DFT-PBEsol run on U2OsC2 in I4/mmm finished: minimum optical phonon frequency ω_min at the Γ point (imaginary modes negative) = 95.22 cm^-1
PBEsol+D3(BJ) run on CsAuBr2I in I4/mmm (remark: doubtful: this method may have relaxed the cell to another structure than the given one) finished: minimum optical phonon frequency ω_min at the Γ point (imaginary modes negative) = -85.02 cm^-1
MACE-MPA-0 (machine-learned potential) run on Sc3Zn in Pm-3m finished: minimum optical phonon frequency ω_min at the Γ point (imaginary modes negative) = 113.0 cm^-1
MACE-MPA-0+D3(BJ) (machine-learned potential) run on NaInGeS4 in I-4 finished: minimum optical phonon frequency ω_min at the Γ point (imaginary modes negative) = 70.56 cm^-1
PET-OMAD-S (machine-learned potential) run on CuHg2ScSe4 in Cm finished: minimum optical phonon frequency ω_min at the Γ point (imaginary modes negative) = 18.21 cm^-1
DFT-PBEsol run on NaAlSiSe4 in I-4 finished: minimum optical phonon frequency ω_min at the Γ point (imaginary modes negative) = 60.01 cm^-1, mean clamped-ion dielectric constant = 5.652, mean long-wavelength refractive index = 2.377, birefringence (n_e − n_o) = -0.037
DFT-PBEsol run on Sr4Zn3Ga in Pmm2 finished: minimum optical phonon frequency ω_min at the Γ point (imaginary modes negative) = 40.00 cm^-1
GFN1-xTB (tight binding) run on ordered Ge0.875Si0.125 in P-4m2, uniaxially strained by +2% along [100] finished: minimum optical phonon frequency ω_min at the Γ point (imaginary modes negative) = 55.83 cm^-1
MACE-MPA-0 (machine-learned potential) run on ZnTa4In5 in P4/mmm finished: minimum optical phonon frequency ω_min at the Γ point (imaginary modes negative) = -40.28 cm^-1
SevenNet-0 (machine-learned potential) run on Tl2PbGe2Te4 in C2/m finished: minimum optical phonon frequency ω_min at the Γ point (imaginary modes negative) = 21.00 cm^-1
DFT-HSE06 run on Bi4P3Se in Pm (remark: doubtful: it relaxed to a cell whose proportions differ from the given one's by over 8%) finished: minimum optical phonon frequency ω_min at the Γ point (imaginary modes negative) = 39.75 cm^-1
MACE-MPA-0 (machine-learned potential) run on CaTiAs2O8 in P-3 (remark: doubtful) finished: minimum optical phonon frequency ω_min at the Γ point (imaginary modes negative) = -107.2 cm^-1
EAM (force field) run on Pd5Au in P4/mmm finished: minimum optical phonon frequency ω_min at the Γ point (imaginary modes negative) = 56.23 cm^-1
PET-OMat-S (machine-learned potential) run on NiGe2SeTe2 in I4/mmm (remark: not the ground state) finished: minimum optical phonon frequency ω_min at the Γ point (imaginary modes negative) = -104.1 cm^-1
EAM (force field) run on Ni4Ag5 in I4/mmm finished: minimum optical phonon frequency ω_min at the Γ point (imaginary modes negative) = 70.48 cm^-1
SevenNet-0 (machine-learned potential) run on KLiCdS2 in C2/m finished: minimum optical phonon frequency ω_min at the Γ point (imaginary modes negative) = 43.01 cm^-1
DFT-HSE06 run on Sc4AsSe3 in I4/mmm finished: minimum optical phonon frequency ω_min at the Γ point (imaginary modes negative) = 88.56 cm^-1
DFT-r2SCAN run on MnFe4Co2Ni in I4/mmm finished: minimum optical phonon frequency ω_min at the Γ point (imaginary modes negative) = 157.1 cm^-1
r2SCAN+D3(BJ) run on XeC2O4F2 in C2/m, at 1 GPa finished: minimum optical phonon frequency ω_min at the Γ point (imaginary modes negative) = 63.50 cm^-1
PET-OMat-S (machine-learned potential) run on CuSnSiP3 in Cm finished: minimum optical phonon frequency ω_min at the Γ point (imaginary modes negative) = 53.59 cm^-1
MACE-MPA-0 (machine-learned potential) run on Ti3W5 in Im-3m finished: minimum optical phonon frequency ω_min at the Γ point (imaginary modes negative) = 110.8 cm^-1
DFT-PBEsol run on BAl3P3As in P3m1 finished: minimum optical phonon frequency ω_min at the Γ point (imaginary modes negative) = 65.80 cm^-1
rVV10 run on C8H9NSe in P-1, at 1.5 GPa finished: minimum optical phonon frequency ω_min at the Γ point (imaginary modes negative) = 55.59 cm^-1
DFT-PBEsol run on Ba2FeH6 in Fm-3m finished: minimum optical phonon frequency ω_min at the Γ point (imaginary modes negative) = 101.6 cm^-1, strong-absorption onset (α = 10 μm⁻¹) = 2.965 eV, R at 589 nm = 17.99 %, refractive index at 589 nm = 2.466, 589 nm extinction coefficient = 0.124, refractive index at 193 nm = 2.525
HSE06+D3(BJ) run on AsSeF in P21 finished: minimum optical phonon frequency ω_min at the Γ point (imaginary modes negative) = 64.82 cm^-1
DFT-PBEsol run on Hf2TaWCr8 in P-4m2 finished: minimum optical phonon frequency ω_min at the Γ point (imaginary modes negative) = 108.2 cm^-1
DFT-PBEsol run on CsAlTe2 in Ama2 finished: minimum optical phonon frequency ω_min at the Γ point (imaginary modes negative) = 20.40 cm^-1
DFT-PBEsol run on WTiSiC3 in P3m1 finished: minimum optical phonon frequency ω_min at the Γ point (imaginary modes negative) = 69.72 cm^-1
PET-OMat-S (machine-learned potential) run on Ni6Ga2Cd in C2/m finished: minimum optical phonon frequency ω_min at the Γ point (imaginary modes negative) = -52.46 cm^-1
DFT-PBEsol run on Hf5Ir in C2/m finished: minimum optical phonon frequency ω_min at the Γ point (imaginary modes negative) = 59.16 cm^-1
SevenNet-0 (machine-learned potential) run on Ag2HgGeSe4 in Pmn21 finished: minimum optical phonon frequency ω_min at the Γ point (imaginary modes negative) = 18.05 cm^-1
MACE-MPA-0 (machine-learned potential) run on ordered LaTa0.5Nb0.5O4 in P2 finished: minimum optical phonon frequency ω_min at the Γ point (imaginary modes negative) = 96.86 cm^-1